formula & symmetry & system & theory & remark & result \\
\hline
Nb5Ir7 & #25 & Ta substitutional on Nb (TaNb) (site 2 of 3), x_Ta = 10% & r²SCAN & - & density of states within about 0.4 eV of the Fermi level 0.764 states/eV per atom \\
SrCu3(11-20) surface & #166 & slab thickness = 6.2 Å & N12-SX & - & density of states within about 0.2 eV of the Fermi level 0.316 states/eV per atom \\
V3W2Al & #123 & - & r²SCAN & - & density of states within about 0.2 eV of the Fermi level 0.713 states/eV per atom \\
Al2NP & #156 & neutral vacancy on the N sublattice (VN) (site 2 of 2), cell size N_atoms = 32 & WC & doubtful & net spin moment of the cell 0.941 μB \\
IrCo3Ag3Cu & P-4m2 & neutral Co vacancy (next to 4 Ag, 4 Co and 4 Cu), 32-atom cell & PBEsol+DMFT & - & largest lasting moment of a d shell in the paramagnet 1.724 μB; largest instantaneous moment of a d shell 1.910 μB \\
Mo8P5 & Pm & neutral P vacancy (site 3 of 5), 26-atom cell & PBEsol & - & density of states within about 0.4 eV of the Fermi level 0.654 states/eV per atom \\
Hf4Nb2C3N3 & #10 & neutral interstitial C (C_i), 24-atom simulation cell, with respect to the elemental phases & PBEsol & - & defect formation energy 5.28 eV \\
BaAg3In & - & (100) thin film, approximately 8 Å thick, with Cu on the outermost Ag sites & PBEsol & - & work function 3.36 eV \\
Ti4GeC2P & #187 & - & HSE06 & - & density of states within about 0.4 eV of the Fermi level 0.301 states/eV per atom \\
Ta5NbAs3P3 & #156 & neutral vacancy on the As sublattice (VAs) (site 2 of 3), cell size N_atoms = 36 & HSE06 & - & density of states within about 0.4 eV of the Fermi level 0.208 states/eV per atom \\
MgZrIrAl & #216 & - & PET-MAD-S 1.6 (machine-learned potential) & without LO-TO splitting & top optical phonon 330 cm-1 \\
Pd7CuP2 & #69 & - & rev-vdW-DF2 & - & density of states within about 0.4 eV of the Fermi level 0.484 states/eV per atom \\
Sc2Au3In & P-3m1 & neutral Sc vacancy (next to 8 Au and 6 In), 36-atom cell & r²SCAN & - & mean outward shift of the defect site's first shell of neighbours 0.000 Å; largest shift of a host atom 0.185 Å \\
Co3Cu4(110) surface & #44 & slab thickness = 10.1 Å & r²SCAN & - & net moment 0.80 μB/atom \\
Ag2S3(100) surface & #43 & slab thickness = 15.0 Å & LDA & - & electron affinity 4.67 eV \\
CuAsSe2(100) surface & #33 & slab thickness = 7.6 Å & HISS & - & ionization energy 5.79 eV \\